{"compound": "SrAu₅Al", "space_group": "I4̄m2, #119", "method": "r²SCAN", "5d orbital population per Au atom (occupied states)": 9.7, "occupied Au 5d band center relative to the Fermi level [eV]": -4.68, "3p orbital population per Al atom (occupied states)": 2.5, "occupied Al 3p band center relative to the Fermi level [eV]": -3.94}
{"compound": "SrPd2SiAs", "space_group": "I4mm", "method": "r²SCAN", "4p orbital population per As atom (occupied states)": 4.0, "occupied As 4p band center relative to the Fermi level [eV]": -3.43}
{"compound": "ZrFe₄B₄", "space_group": "P4₂/nmc, #137", "method": "r²SCAN", "4d orbital population per Zr atom (occupied states)": 2.9, "occupied Zr 4d band center relative to the Fermi level [eV]": -2.95, "3d orbital population per Fe atom (occupied states)": 6.9, "occupied Fe 3d band center relative to the Fermi level [eV]": -2.16, "2p orbital population per B atom (occupied states)": 2.6, "occupied B 2p band center relative to the Fermi level [eV]": -4.42}
{"compound": "Rb2NaNp3O12", "space_group": "R-3m", "method": "r²SCAN", "2p orbital population per O atom (occupied states)": 4.4, "mean energy of the filled oxygen 2p states measured from the valence band edge [eV]": -2.39}